First-principles data

Formula	Case	Theory	Remark	Quadrupole coupling C_Q of ¹⁷O [MHz]
amorphous InGaZnO<sub>4</sub>	O atom (bonded to 1 In and 2 Ga at 1.82 to 2.23 Å), defect-free, quenched sample 7	HSE06 on r2SCAN geometries	such values missed their lab check; a learned potential made the glass	-3.07